We ran ωB97M-V//r²SCAN+rVV10 on the reaction H* + H* → H2(g) (recombinative desorption) at neighbouring atoms of two dimers in one row (Si-H and Si-H) on hydrogen-covered silicon (001)-2×1 surface with a single subsurface tin atom immediately under the reacting site (2.36 nm² cell) (remark: r2SCAN+rVV10 missed its lab check on barriers) and found that its activation barrier is 2.74 eV, its reverse barrier (from the adsorbed products) is 0.06 eV and its overall barrier (largest rise from any state to a later one, desorption included) is 2.74 eV. We ran r2SCAN on glide on (110) with slip vector 1/2[11̄1] in NiAl (space group Pm3̄m) and found that its slip vector length is 2.480 Å. We ran rev-vdW-DF2 on the bond scission of adsorbed OOH that gives O₂* and H* on rhodium (111) (remark: not checked against measurements; a bond is so stretched that an adsorbate may be little more than its pieces) and found that its reaction energy (each species adsorbed separately) is -0.44 eV. We ran r²SCAN with semicore states on an In atom (bonded to 5 O at 2.09 to 2.24 Å) in amorphous indium gallium zinc oxide with an atomic ratio of In:Ga:Zn = 2:1:2 (defect-free, quenched sample 3) (remark: such values missed their lab check, which had only other elements; a learned potential made the glass) and found that its quadrupole coupling C_Q of ¹¹⁵In is -178 MHz. When the gas-phase dissociative electron attachment e⁻ + Mg(NMe2)(OH) → Mg(OH) + NMe2⁻ is calculated with r²SCAN-D4//ωB97X-D3(BJ) (remark: not checked against measurements), the thermochemical threshold energy at 0 K is 2.14 eV. We ran PBEsol (partly with r²SCAN force constants) + T-matrix and Boltzmann transport on substitutional Se on the Ge site (Se_Ge) in zinc-blende Ge₀.₅Si₀.₅ (ordered model, charge +2, no free-carrier scattering, 1e20 defects/cm³) (remark: the same calculation in r2SCAN missed its lab check on dopants that give free carriers; from a small supercell, whose images affect the defect strongly; the real, disordered material conducts heat much less well) and found that its mean phonon-defect scattering rate (0.5 THz) is 0.0052 ns⁻¹, its mean phonon-defect scattering rate (1 THz) is 0.086 ns⁻¹, its mean phonon-defect scattering rate (1.5 THz) is 0.48 ns⁻¹, its mean phonon-defect scattering rate (2 THz) is 2.1 ns⁻¹, its mean phonon-defect scattering rate (3 THz) is 27 ns⁻¹ and its mean phonon-defect scattering rate (4 THz) is 10 ns⁻¹. When pentakis(dimethylamido)tantalum adsorbed on a full inhibitor layer of butanethiol (bound by BuSH → C4H9* + S* + ½ H2; 2.7 per nm²) on clean W(110) (1.48 nm² cell, gas at 10 Pa) is calculated with transition-state theory on optB88-vdW//r²SCAN+rVV10 (remark: not checked against measurements; with estimated vibrations), the log10 of the equilibrium fractional coverage by the intact molecule, ignoring reactions (250 °C) is -5.5. We ran ωB97M-V//r²SCAN+rVV10 on the reaction H* + H* → H2(g) (recombinative desorption) at two neighbouring atoms of a step's edge (C-H and C-H) on vicinal 4H-SiC(0001) surface with bilayer steps and H termination (2.62 nm² cell) (remark: r2SCAN+rVV10 missed its lab check on barriers; a higher saddle may lie on the way; a spin crossing wasn't calculated; the saddle covers only part of the step) and found that its activation barrier is 5.11 eV. When the band of the rock of CH3 bonded to C (mixed with the C-C stretch of CH2 bonded to C and Si; wag of CH2 bonded to C and Si; the higher in wavenumber of 2 such; one mode per cell) at the reacting site after the step O-H* + Si(nPr)Cl3 → O-Si(nPr)Cl2* + HCl on amorphous SiO2 with 4.1 OH per nm² (1.5 nm² cell) is calculated with rev-vdW-DF2 (remark: such values missed their lab check in r2SCAN+rVV10; one small patch, and a learned potential made the glass; the product may have lower forms), the harmonic wavenumber is 1051 cm-1. We ran transition-state theory with Eckart tunneling on ωB97M-V//ωB97X-D3(BJ) on vapor-phase SiF₂ insertion into a bond of SiHCl₃ producing SiHCl₂SiClF₂ (remark: this method missed its lab check on rates; may be far slower at low pressure) and found that its log10 of the reaction probability per collision (100 °C, high-pressure limit) is -15.4, its log10 of the reaction probability per collision (200 °C, high-pressure limit) is -13.3, its log10 of the reaction probability per collision (300 °C, high-pressure limit) is -11.9 and its log10 of the reaction probability per collision (400 °C, high-pressure limit) is -10.9. We ran r²SCAN with a full core hole on an O atom (neighbours Ga at 1.83 Å (which has 4 O), Ga at 1.83 Å (4 O), In at 2.11 Å (6 O)) in indium gallium oxide (amorphous, 1 In per 1 Ga) (defect-free, quenched sample 1, 1 eV broadening, energy scale calibrated to ZnO's measured peak) (remark: not checked against measurements; a learned potential made the glass) and found that its peak cross-section of the O K-edge absorption (1st of 2 peaks) is 1.62 Mb and its peak cross-section of the O K-edge absorption (2nd of 2 peaks) is 0.77 Mb. We ran rev-vdW-DF2 on HI adsorbed on the Ir(111) surface (remark: this method missed its lab check; some starts fell apart, so it may be short-lived) and found that its adsorption energy (negative if bound) is -0.71 eV.